Simulation summary

According to rMS-RPBEl, tetragonal MgGeN2 (No. 122) (remark: doubtful: it includes the strain energy of another functional's geometry) has an energy of formation of -0.46 eV/atom. According to r²SCAN, the (10-10) surface of Y2Pt4InGa (P-3m1) (11.5 Å film) has a density of states within about 0.2 eV of the Fermi level of 0.487 states/eV per atom. According to HSE06, the (11-20) surface plane of hexagonal Mo2Ru3Ni (No. 187) (8.2 Å slab) (remark: doubtful) has a work function of 4.11 eV. At the optB88-vdW level, Hf4MoPd (P4/mmm) shows a density of states within about 0.2 eV of the Fermi level of 1.254 states/eV per atom.